First-principles data

Crystal & Space group & System & Functional & Remark & Result \\
\hline
BiSb$_{3}$Se$_{4}$Te$_{2}$ & - & 2D sheet & WC & - & electron affinity 5.0 eV \\
NaH$_{2}$AlCO$_{5}$ & #74 & - & GGA-PBE & - & calculated widest gap near the Fermi level 5.141 eV; calculated gap between filled and empty levels 5.141 eV \\
CdSnO3 & C2/m & neutral Sn-on-Cd antisite, 30-atom cell, from the pure elements & GGA-PBEsol & - & defect formation energy -0.3 eV \\
GaScN$_{2}$ & #166 & substitutional Si impurity at the N site, 25% Si doping & GGA-PBE & - & lattice constant a 3.144 Å; lattice constant c 17.43 Å; mean distance from the doped site to its 6 nearest neighbours 2.762 Å; change in volume per atom 16.73 % \\
chalcopyrite copper gallium diselenide & - & neutral Ga vacancy, 32-atom simulation cell & GGA-PBEsol & - & mean outward shift of the defect site's first shell of neighbours -0.169 Å; largest shift of a host atom 0.173 Å \\
L10 CuAu & #123 & (110) surface plane, 4.0 Å thick film & GGA-PBEsol & - & mean distance to the nearest neighbour 2.613 Å; distance between the film's outermost nuclei 2.108 Å; shortest distance between two atoms 2.613 Å \\
corundum (alumina) & - & (0001) surface plane, 4.3 Å thick film & GGA-PBE & - & ionization energy 5.5 eV \\
SnSi$_{3}$Ge$_{2}$C$_{2}$ & #8 & - & GGA-PBE & doubtful: it includes the strain energy of another functional's geometry & energy of formation 0.5 eV/atom \\
LiInO & #65 & substitutional Mg impurity at the In site, -0.8% biaxial strain in the (110) plane (indexed on the ordered cell), 1 in 8 & DFT-LDA & - & density of states within about 0.4 eV of the Fermi level 0.163 states/eV per atom \\
ZnSn$_{3}$O$_{4}$ & #2 & - & HSE & - & calculated band gap 1.5 eV \\
SnTi$_{3}$Na$_{8}$O$_{12}$ & #5 & - & HSE & - & calculated band gap 4.7 eV \\
WV$_{2}$C$_{3}$ & #190 & (10-10) surface plane, 8.5 Å thick film & GGA-PBEsol & - & surface energy 3.2 J/m2 \\
BiYCd$_{2}$O$_{4}$Br$_{2}$ & #6 & - & GGA-PBEsol & - & volume 21 Å³/atom \\
MoSi3C4 & Cm & - & PW91 & - & density of states within about 0.4 eV of the Fermi level 0.232 states/eV per atom \\
magnesium metasilicate & #161 & (11-20) surface plane, 4.9 Å thick film & GGA-PBE & - & ionization energy 6.3 eV \\
TlKI$_{2}$ & #123 & (110) surface plane, 12.2 Å thick film & GGA-PBE & - & mean distance to the nearest neighbour 3.578 Å; distance between the film's outermost nuclei 9.162 Å; shortest distance between two atoms 3.488 Å \\
Ag2BrI & R3m & (11-20) surface, 8.9 Å film & TPSS & doubtful: it includes the strain energy of another functional's geometry & surface energy 0.0 J/m2 \\
Cu3Au-type Pt$_{3}$Mn & - & (111) surface plane, 6.7 Å thick film & GGA-PBEsol & - & work function 5.4 eV \\
VAlSe$_{4}$ & #10 & - & PBE+D3(BJ) & - & calculated band gap 0.0 eV \\
InNiPdSb & - & (100)-oriented film, thickness: approx. 7 Å, indexing: ordered cell, substitution: Sn for outermost In & optB86b-vdW & - & work function 4.6 eV \\
vanadium diselenide & #164 & - & optB88-vdW & - & net moment 0.0 μB/atom \\
ZrTiO4 & C2/m & (001) surface, 14.5 Å film & GGA-PBEsol & - & ionization energy 6.9 eV \\
Cd$_{3}$SeTe$_{2}$ & #157 & substitutional As impurity at the Te site (site 1 of 2), 8.33% As doping & r²SCAN & - & lattice constant a 7.806 Å; lattice constant c 7.438 Å; mean distance from the doped site to its 4 nearest neighbours 2.598 Å; change in volume per atom -1.405 % \\
SnNbS$_{2}$Se$_{2}$ & #6 & - & r²SCAN+rVV10 & - & density of states within about 0.2 eV of the Fermi level 0.386 states/eV per atom \\
WSiGe & #65 & - & DFT-LDA & - & density of states within about 0.4 eV of the Fermi level 0.199 states/eV per atom \\
SnGeSi$_{8}$C$_{10}$ & #21 & - & HSE06@PBE & - & calculated band gap 2.2 eV \\
A15 PbNb$_{3}$ & - & neutral Nb on the Pb site, 32-atom simulation cell, Pb-rich chemical potentials & MACE-MPA-0 (machine-learned potential) & - & defect formation energy -0.9 eV \\
Cr$_{2}$Cl$_{3}$Br$_{3}$ & #146 & - & MS2 & - & largest spin moment on one atom 2.899 μB \\
Cd$_{5}$MgS$_{3}$Se$_{3}$ & #6 & neutral Se vacancy (next to 4 Cd), 24-atom simulation cell & GGA-PBE & - & calculated widest gap near the Fermi level 1.636 eV; calculated gap between filled and empty levels 1.636 eV \\
PbCdSSe & R3m & - & HSE06@PBE & - & calculated smallest direct gap 1.917 eV \\
Pb$_{6}$S$_{5}$Se & #12 & (100) surface plane, 12.8 Å thick film & HSE & - & electron affinity 3.2 eV \\
V$_{2}$W$_{2}$S$_{7}$Se & #6 & substitutional Sb impurity at the vanadium site (next to 6 S), 1/4 substitution & vdW-DF-cx & - & density of states within about 0.4 eV of the Fermi level 0.412 states/eV per atom \\